Computed values

1. SrAuAl4Ge2 (R-3m), neutral Sr vacancy, 32-atom cell: DFT (r2SCAN) avg. 1NN radial relaxation around the defect (+ outward, − inward) -0.004 Å, maximum atomic displacement in the host lattice 0.032 Å
2. TiCu5Au4 (#12): DFT (LDA) computed VBM–CBM gap 0.00 eV
3. Ti2Al (#189), neutral titanium antisite on the aluminum site, 36-atom supercell, Al-rich conditions: hybrid DFT (HSE06) (remark: doubtful: it includes the strain energy of another functional's geometry) formation energy E_f 1.01 eV
4. In5Ga3 (#69): hybrid DFT (HSE06) average volume per atom 23.7 Å³ per atom